Computed values

formula & space group & case & method & shortest distance from Ni to the nearest Ni [Å] & shortest distance from Ni to the nearest Al [Å] & shortest distance from Al to the nearest Al [Å] \\
\hline
Ni2Al3 & P-3m1 & randomly placed Al atoms on Ni sites, 3.0 per 100 lattice sites, or 8% of the Ni sites & PBEsol & 2.66 & 2.30 & 2.48 \\